interstitial H near the interface of amorphous HfO2 on amorphous In2O3, 4.9 Å into the amorphous In2O3 from interface 1, bonded to 1 O at charge +1, bonded to 1 In at charge -1
functional: HISS
remark: one site in one model; one charge is only metastable; the same calculation in HSE06 missed its lab check
(+1/-1) charge transition level above the VBM of amorphous In$_{2}$O$_{3}$: 4.49 eV